When Y2Hf2Co3 (space group R-3m) is calculated with DFT-PBEsol, the volume is 19.0 Å³ per atom.
When Nb3Pt2 (space group P63/mmc) is calculated with DFT-PBEsol, the volume is 18.9 Å³ per atom.
When Pt₂Si₃ (space group P6₃/mmc) (-0.5% uniaxial strain along [11-20]) is calculated with PET-OMat-S (machine-learned potential), the volume is 16.3 Å³ per atom.
When AsIrTe (space group Pmn2₁) is calculated with MACE-MPA-0 (machine-learned potential), the volume is 21.1 Å³ per atom.
We ran mBEEF on HgSe₃TeZn₃ (space group R3m) and found that its volume is 26.1 Å³ per atom.
We ran DFT-PBEsol on CoMn₂Sn (space group F-43m) (at 10 GPa) (remark: doubtful) and found that its volume is 12.4 Å³ per atom.
When NbSbTi (space group Pnma) is calculated with MS0, the volume is 19.0 Å³ per atom.
When Mg₂N₃Ta (space group C2/c) (+0.75% uniaxial strain along [010]) is calculated with MACE-MPA-0 (machine-learned potential), the volume is 12.5 Å³ per atom.